Crystal & Space group & Case & Functional & Remark & Result & experiment \\
\hline
YScAsTe(11-20) slab & No. 160 & 4.0 Å film & LDA & doubtful: it includes the strain energy of another functional's geometry & surface energy 1.07 J m⁻² & - \\
AlVO4 & P2/c & neutral Li interstitial, 24-atom cell & HSE & - & largest displacement magnitude among host-lattice atoms 0.200 Å & - \\
Y$_{3}$Sc$_{2}$In$_{2}$N$_{7}$ & No. 44 & substitutional Pb on the In site (PbIn) (site 2 of 2), 1 in 4 & AM05 & doubtful: it includes the strain energy of another functional's geometry & substitutional energy 2.13 eV & - \\
Sn$_{4}$SiCGe$_{4}$ & No. 1 & - & GFN1-xTB (tight binding) & - & average volume per atom 23.2 Å^3/atom & - \\
Sn$_{3}$Ge$_{4}$Te$_{7}$ & No. 8 & substitutional Pb on the Sn site (PbSn) (site 3 of 3), 1 in 12 & GGA-PBEsol & doubtful: the cells may differ in a second way, such as a distortion that only some of them made, so their differences needn't come from the stated change & lattice parameter along the a axis 7.504 Å; b 4.275 Å; c lattice constant 24.79 Å; volume change per atom -0.135 % & - \\
titanium trisulfide & No. 11 & substitutional Co on the S site (CoS) (site 3 of 3), 1 in 24 & r²SCAN+rVV10 & - & lattice parameter along the a axis 4.967 Å; b 3.389 Å; c lattice constant 8.866 Å; average nearest-neighbor distance at the 4-coordinate dopant site 2.619 Å; volume change per atom -0.387 % & - \\
Ga$_{8}$P$_{5}$As$_{3}$ & No. 160 & neutral vacant P site (VP) (site 4 of 5), 48-atom cell, from the pure elements & GGA-PBEsol & - & energy of formation 3.40 eV & - \\
SrB$_{2}$PtO$_{6}$ & No. 148 & substitutional Ge on the B site (GeB), 7.14% Ge & HSE & - & net magnetic moment of the simulation cell (spin only) 1 Bohr magnetons; largest local magnetic moment (spin contribution) 0.198 Bohr magnetons & - \\
Ca$_{3}$AgIn$_{2}$(1 1 0) slab & No. 123 & 5.2 Å film & rev-vdW-DF2 & - & work function Φ 3.13 eV & - \\
Mo$_{2}$Si$_{3}$C$_{5}$ & No. 44 & - & r²SCAN & - & calculated band gap 0.00 eV & - \\
Ag6Cu & I4/mmm & neutral Cu-on-Ag antisite (site 2 of 3), 35-atom cell & r²SCAN & - & density of electronic states g(E) within roughly 0.4 eV on either side of the Fermi level 0.265 states/eV per atom & - \\
LN-type zinc metastannate & - & substitutional Hf on the Sn site (HfSn), 1 in 8 & HSE & - & calculated max. energy gap near E$_{F}$ 3.457 eV; calculated E$_{gap}$ (HOMO-LUMO) 3.457 eV & undoped ZnSnO3 (R3c): band gap 3.4 eV \\
NbNi & No. 123 & - & PBEsol+DMFT & - & max. long-lived d moment (PM state) 0.111 Bohr magnetons; maximum instantaneous local moment of a d shell 1.744 Bohr magnetons; quasiparticle mass enhancement 1/Z 1.266 & - \\
ZrTi$_{2}$VN$_{4}$ & No. 166 & - & r²SCAN & - & average volume per atom 9.9 Å^3/atom & - \\
Ca$_{3}$Ga$_{2}$O$_{6}$(1 0 1) slab & No. 139 & 3.7 Å film & LDA & - & conduction band minimum below the vacuum level 3.65 eV & - \\
Mg2ZrO4 & C2/m & neutral Mg vacancy, 42-atom cell, from the pure elements & r²SCAN & - & energy of formation 9.01 eV & - \\